Fe3Cd2Ge (R-3m) | MS0 (remark: doubtful: it includes the strain energy of another functional's geometry) | enthalpy of formation 0.0 eV per atom
Ga3B3As4Bi2 (P3m1) | HSE06 (remark: doubtful: it includes the strain energy of another functional's geometry) | enthalpy of formation 0.1 eV per atom
ZrPt2TeSe5 (Cm) | MACE-MPA-0 (machine-learned potential) | enthalpy of formation -0.6 eV per atom
BiIn2Au2 (P3m1) | PBEsol | enthalpy of formation 0.0 eV per atom
BaBF5 (Pmn21) | PBEsol | enthalpy of formation -3.4 eV per atom
AgCo7 (Fm-3m) | r2SCAN | enthalpy of formation 0.2 eV per atom
Zn4RuY (F-43m) | HSE06 | enthalpy of formation -0.3 eV per atom
C18H10Cl2O2Te2 (P-1) | r²SCAN+D3(BJ) | enthalpy of formation -0.1 eV per atom